Computed values

crystal, space group, system, functional, electron affinity (EA) [eV]
SrNi2(AsO4)2, "R-3, #148", "(01-15) face, O-terminated, with 2 O beneath, from the bulk band edges", r2SCAN+U, 4.14